First-principles data

Crystal  Symmetry  Case  Theory  Remark  Formation enthalpy [eV]
Sr4MoVO8  Cmmm, No. 65  neutral Sr vacancy defect (Va_Sr) (site 2 of 2), 28-atom simulation cell, with respect to the elemental phases  DFT-HSE06  doubtful: it includes the strain energy of another functional's geometry  3.98
In2AlPAs2  I-4m2, No. 119  neutral As antisite on the P site (As_P), 30-atom simulation cell, with respect to the elemental phases  DFT-PBEsol  -  0.05
RbEuO2  R-3m, No. 166  neutral Eu vacancy defect (Vac_Eu), 28-atom simulation cell, with respect to the elemental phases  DFT-r2SCAN  doubtful: it includes the strain energy of another functional's geometry  9.64
YRuRh2C  P4/mmm  neutral Ru-on-Rh antisite, 30-atom cell, from the pure elements  DFT-PBEsol  -  0.42
Cd2SnBr6  C2/m, No. 12  neutral Sn antisite on the Cd site (Sn_Cd), 36-atom simulation cell, with respect to the elemental phases  PET-OMat-S+D3(BJ) (machine-learned potential)  -  0.25
CaAg2Cu9  C2/m, No. 12  neutral Cu vacancy defect (Vac_Cu) (site 2 of 3), 36-atom simulation cell, with respect to the elemental phases  BEEF-vdW  doubtful: it includes the strain energy of another functional's geometry  0.39
NbMo2Se4Te2  -  neutral Te vacancy defect (Vac_Te) in a sheet, 27-atom simulation cell, with respect to the elemental phases  DFT-HSE06  doubtful: it includes the strain energy of another functional's geometry  2.11
NaSO2Br  P2_1/m, No. 11  neutral S antisite on the Br site (S_Br), 30-atom simulation cell, with respect to the elemental phases  DFT (LDA)  doubtful: it includes the strain energy of another functional's geometry  2.17
MgCd6Se3Te4  R3m, No. 160  neutral Te vacancy defect (Vac_Te) (site 3 of 4), 42-atom simulation cell, with respect to the elemental phases  DFT-r2SCAN  -  2.77
Ba2Pt5Ga4  Fmmm, No. 69  neutral Pt vacancy defect (Vac_Pt) (site 2 of 3), 33-atom simulation cell, with respect to the elemental phases  PET-OMAD-S (machine-learned potential)  -  1.48
ZrNi4Ga  F-43m, No. 216  neutral Ga antisite on the Zr site (Ga_Zr), 24-atom simulation cell, with respect to the elemental phases  DFT-r2SCAN  -  1.82
Ag2ZnCl4  I-4  neutral Cl vacancy, 35-atom cell, from the pure elements  DFT-PBEsol  -  2.81
RbAuCdS2  Pcca, No. 54  neutral Au antisite on the Cd site (Au_Cd), 40-atom simulation cell, with respect to the elemental phases  DFT-PBEsol  -  1.83
CdHg2Te3  P3m1, No. 156  neutral interstitial Li atom (Li_i), 36-atom simulation cell, with respect to the elemental phases  r²SCAN+D3(BJ)  doubtful: it includes the strain energy of another functional's geometry  -0.82
LaTa2N4  Cmcm, No. 63  neutral N vacancy defect (Vac_N) (next to 2 Ta), 42-atom simulation cell, with respect to the elemental phases  DFT-HSE06  doubtful: it includes the strain energy of another functional's geometry  2.98
Sr3Zn8Ga3  C2/m  neutral Zn vacancy (6-fold site), 28-atom cell, from the pure elements  WC  doubtful: it includes the strain energy of another functional's geometry  1.00